We ran hybrid DFT (HSE06) on tetragonal K2MnI5 in I4mm and found that its lattice parameter a is 8.542 Å, its length of lattice vector c is 9.756 Å, its ρ is 3.581 g/cm^3, its ⟨d_NN⟩ is 3.002 Å and its minimum interatomic distance is 2.710 Å.
When Mn substituting for Co (next to 6 Co, 2 Ni and 4 Pd) in Co3PdNi4 in Pmm2 (1 in 12) is calculated with DFT (r2SCAN), the lattice parameter a is 2.526 Å, the cell parameter along the b axis is 3.510 Å, the length of lattice vector c is 10.24 Å, the average of the 12 shortest interatomic distances from the doping site is 2.603 Å and the relative change in mean atomic volume is 1.101 %.
When trigonal KIrS2 in P-3m1 is calculated with hybrid DFT (HSE06), the lattice parameter a is 3.672 Å, the length of lattice vector c is 6.930 Å, the ρ is 6.063 g/cm^3, the ⟨d_NN⟩ is 2.590 Å and the minimum interatomic distance is 2.402 Å.
When Mn substituting for Cu in stannite Cu2CdSnSe4 in I-42m (6.25% Mn) is calculated with DFT (r2SCAN), the lattice parameter a is 5.869 Å, the length of lattice vector c is 11.52 Å, the average of the 4 shortest interatomic distances from the doping site is 2.535 Å and the relative change in mean atomic volume is 0.997 %.
We ran DFT (r2SCAN) on Rh substituting for Pt in PtAgO2 in C2/m (1 in 6) and found that its lattice parameter a is 10.61 Å, its cell parameter along the b axis is 3.073 Å, its length of lattice vector c is 6.445 Å, its average of the 5 shortest interatomic distances from the doping site is 2.050 Å and its relative change in mean atomic volume is -0.654 %.
When tetragonal Ru5Pt4 in I4/mmm is calculated with DFT (r2SCAN), the lattice parameter a is 8.181 Å, the length of lattice vector c is 3.836 Å, the ρ is 16.63 g/cm^3, the ⟨d_NN⟩ is 2.646 Å and the minimum interatomic distance is 2.632 Å.
We ran DFT (PBEsol) on Na2UO3 in C2/m and found that its lattice parameter a is 5.961 Å, its cell parameter along the b axis is 10.21 Å, its length of lattice vector c is 5.894 Å, its ρ is 6.553 g/cm^3, its ⟨d_NN⟩ is 2.305 Å and its β (conventional cell) is 110.2 deg.
We ran DFT (r2SCAN) on tetragonal CaZnGa3 in I-4m2 and found that its lattice parameter a is 4.181 Å, its length of lattice vector c is 10.90 Å, its ρ is 5.483 g/cm^3, its ⟨d_NN⟩ is 2.653 Å and its minimum interatomic distance is 2.460 Å.
When tetragonal IrNi3CuAl5 in P4mm is calculated with DFT (r2SCAN), the lattice parameter a is 2.913 Å, the length of lattice vector c is 14.53 Å, the ρ is 7.633 g/cm^3, the ⟨d_NN⟩ is 2.505 Å and the minimum interatomic distance is 2.471 Å.
When a Cr atom occupying a Sn lattice site (next to 6 Se) in trigonal Sn2Pt3S3Se7 in P3m1 (1/6 substitution) is calculated with rVV10, the lattice parameter a is 3.798 Å, the length of lattice vector c is 26.79 Å, the average of the 6 shortest interatomic distances from the doping site is 2.560 Å and the relative change in mean atomic volume is -2.157 %.
We ran r2SCAN+D3(BJ) on a Li atom occupying a Se lattice site (site 1 of 2) in hexagonal GaSe in P-6m2 (1/16 substitution) and found that its lattice parameter a is 3.735 Å, its length of lattice vector c is 15.86 Å, its average of the 3 shortest interatomic distances from the doping site is 2.918 Å and its relative change in mean atomic volume is -2.411 %.
We ran DFT (r2SCAN) on an Ir atom occupying a Pt lattice site in cubic Ti3Pt in Pm-3n (1/8 substitution) and found that its lattice parameter a is 5.019 Å, its average of the 12 shortest interatomic distances from the doping site is 2.788 Å and its relative change in mean atomic volume is -0.186 %.
When Bi substituting for Ta (site 3 of 4) in Ta4MoSe10 in Cm (1 in 12) is calculated with r2SCAN+D3(BJ), the lattice parameter a is 5.992 Å, the cell parameter along the b axis is 3.459 Å, the length of lattice vector c is 32.22 Å, the average of the 6 shortest interatomic distances from the doping site is 2.843 Å and the relative change in mean atomic volume is 2.459 %.
When monoclinic Ba3Pd2Zn4 in C2/m is calculated with DFT (r2SCAN), the lattice parameter a is 12.17 Å, the cell parameter along the b axis is 4.478 Å, the length of lattice vector c is 9.114 Å, the ρ is 6.021 g/cm^3, the ⟨d_NN⟩ is 2.865 Å and the β (conventional cell) is 100.2 deg.
When Hf substituting for Pt in PtN2 in Pa-3 (1 in 8) is calculated with DFT (r2SCAN), the lattice parameter a is 4.874 Å, the average of the 6 shortest interatomic distances from the doping site is 2.168 Å and the relative change in mean atomic volume is 2.890 %.
When orthorhombic BaTeS3 in Pnma is calculated with hybrid DFT (HSE06), the lattice parameter a is 7.545 Å, the cell parameter along the b axis is 6.968 Å, the length of lattice vector c is 11.09 Å, the ρ is 4.116 g/cm^3, the ⟨d_NN⟩ is 2.542 Å and the minimum interatomic distance is 2.352 Å.